Computed values

WC run on Y2AsTe [C2/m] finished: density of states within about 0.4 eV of the Fermi level = 0.379 states/eV per atom
DFT (r2SCAN) run on V3Cr5 [Im-3m], cobalt replacing chromium (next to 8 Cr), sublattice concentration 1/20 finished: substitution energy = 0.36 eV
MACE-MPA-0 (machine-learned potential) run on CdHg2S3 [Cm], neutral antisite mercury on the sulfur sublattice (next to 1 Cd and 3 Hg), 30-atom supercell, elemental reference states finished: formation energy = 1.59 eV
DFT (PBEsol) run on ZrNb2Si2C5 [P3m1], boron replacing silicon (site 2 of 2), sublattice concentration 1/8 finished: density of states within about 0.4 eV of the Fermi level = 0.277 states/eV per atom
optB88-vdW run on SrAl6 [P4/mmm] finished: density of states within about 0.4 eV of the Fermi level = 0.308 states/eV per atom
hybrid DFT (HSE06) run on Hf3CoGe2 [Pnma], (001) surface, d_slab = 15.4 Å (remark: doubtful: it includes the strain energy of another functional's geometry) finished: surface energy = 1.97 J/m²
r2SCAN+rVV10 run on YNi4Ga6 [P-6m2], neutral Ni-on-Ga antisite (12-fold site), 33-atom cell finished: density of states within about 0.4 eV of the Fermi level = 0.413 states/eV per atom
r2SCAN+D3(BJ) run on Bi4Sb2Se3Te6 [P3m1], neutral bismuth vacancy defect (site 2 of 4), 45-atom simulation cell finished: mean outward shift of the defect site's first shell of neighbours = -0.089 Å, largest shift of a host atom = 0.208 Å
hybrid DFT (HSE06) run on PdCu5 [Cmmm] (remark: doubtful: it includes the strain energy of another functional's geometry) finished: formation energy = -0.10 eV per atom
rev-vdW-DF2 run on Sn7Ge2Si5 [R3m], arsenic replacing germanium (next to 1 Si and 3 Sn), sublattice concentration 1/6 finished: density of states within about 0.4 eV of the Fermi level = 0.187 states/eV per atom
PET-MAD-S 1.6+D3(BJ) (machine-learned potential) run on Cs4KAu5 [P4/mmm], (110) surface, d_slab = 8.8 Å finished: surface energy = 0.32 J/m²
DFT (PBEsol) run on HfPd3Te7Se [P3m1], platinum replacing palladium (site 3 of 3), sublattice concentration 1/9 (remark: doubtful: it includes the strain energy of another functional's geometry) finished: substitution energy = -0.08 eV
MACE-MPA-0 (machine-learned potential) run on Fe6CoSi [P4/mmm], neutral silicon vacancy defect, 32-atom supercell, elemental reference states finished: formation energy = 3.12 eV
PET-OMat-S (machine-learned potential) run on Cu2NiIn [P4/nmm] finished: volume = 13.8 Å³ per atom
PBEsol+DMFT run on Nb8BC3 [C2/m] finished: largest lasting moment of a d shell in the paramagnet = 0.081 μB, largest instantaneous moment of a d shell = 1.694 μB, mass enhancement of the quasiparticles = 1.079
hybrid DFT (HSE06) run on RhNi [I4_1/amd], (100) surface, d_slab = 9.0 Å (remark: doubtful: a missing or small moment may come from starting with too little spin, or none) finished: density of states within about 0.2 eV of the Fermi level = 0.844 states/eV per atom